First-principles data

At the HSE06 level, a neutral vacancy on the Ba sublattice (VBa) (12-fold site) in Ti₂Ba₃S₇ in I4/mmm (24-atom supercell, elemental reference states) (remark: doubtful: it includes the strain energy of another functional's geometry) shows a defect formation energy of 7.84 eV.
At the HISS level, a neutral vacancy on the Te sublattice (VTe) (next to 1 Bi and 2 Sb) in Bi₃SbS₂Te₄ in P1 (30 atoms/cell) shows a calculated largest spacing between adjacent energy levels near the Fermi level of 0.892 eV and a calculated HOMO-LUMO gap of 0.892 eV.
At the r²SCAN level, Mo₃W₆Nb₂ (110) in C2/m (13.2 Å slab) shows a surface energy of 3.33 J/m².
According to PBEsol, Al₃CuLa₃Si₂ in P6̄2m has a calculated VBM–CBM gap of 0.00 eV.
At the WC level, the (100) surface of RbK2OsO4 in I-4m2 (6.3 Å film) shows a highest spin magnetic moment among all atomic sites of 0.556 Bohr magnetons.
At the r²SCAN level, AuCo₂Hf₂ (100) in P4/mbm (3.5 Å slab) shows an electron work function of 4.03 eV.
At the PBEsol level, Cd substituting for Ca in Sr2CaAu2 in P4/mbm (1 in 6) shows a density of states N(E) averaged over approximately E_F ± 0.4 eV of 0.581 states/eV per atom.
At the PBEsol level, a neutral vacancy on the Al sublattice (VAl) in AlZnCa₆ in C2/m (32-atom supercell, elemental reference states) (remark: doubtful) shows a defect formation energy of 0.92 eV.
According to SCAN+rVV10, Ta₃Se₄ (112̄0) in P6₃/m (10.0 Å slab) has an electron work function of 4.54 eV.
At the PBEsol level, Cu incorporated on the Ti sublattice (CuTi) in cubic titanium(IV) sulfide in Fd3̄m (doped with 12.5% copper) shows a cell length a of 9.601 Å, an average distance from the impurity site to the 6 nearest atoms of 2.376 Å and a change in cell volume per atom of -0.499 %.
At the HSE06 level, the (110) surface of Rb3TaSe2Po2 in Fmm2 (21.2 Å film) shows a calculated lowest direct band-gap energy E_dir of 2.204 eV.
According to HSE06, CuMgP (101̄0) in P6̄2m (21.7 Å slab) has a VBM depth below vacuum of 3.10 eV.
At the PBEsol level, a (100) slab of MgSeO₄ (magnesium selenate) in I4̄ (8.1 Å slab) shows a surface energy of 0.29 J/m².
At the PET-OMat-S (machine-learned potential) level, ordered Sc₂SiTe₀.₇₅Se₀.₂₅ in R3̄m shows a formation energy per atom of -0.99 eV/atom.
According to PBEsol, Zr substituting for Ti (site 4 of 4) in Hf2Ti4NbN7 in I4mm (12.5% Zr) has a density of states N(E) averaged over approximately E_F ± 0.4 eV of 0.395 states/eV per atom.
At the HSE06 level, Sn₂Sc₄N in I4/mmm shows a calculated VBM–CBM gap of 0.00 eV.